DFT results

formula	symmetry	system	theory	remark	ω_max(Γ) [cm-1]
In2CTe	R3m, rhombohedral	(0001) in-plane biaxial strain of +1%	GGA-PBE	without LO-TO splitting	477
KLaSn2O6	I-42m, tetragonal	-	MACE-MPA-0 (machine-learned potential)	without LO-TO splitting	697
Cs2RbTaS8	I-42m, tetragonal	-	MACE-MPA-0 (machine-learned potential)	without LO-TO splitting	522
NbZrN2	P4/mmm, tetragonal	same cell size and shape as HfZrN2	r2SCAN meta-GGA	without LO-TO splitting	477